Simulation summary

Calculations on the P_Mo substitutional defect at the (114) symmetric [1-10]-tilt grain boundary in C11b MoSi2 (substituting for Mo on the boundary plane, one solute atom per 0.81 nm²) with r2SCAN (remark: not checked against measurements; the solute relaxes over 1 Å off that site) yield an E_seg relative to a substitutional site in bulk MoSi2 (negative if bound) of -2.23 eV.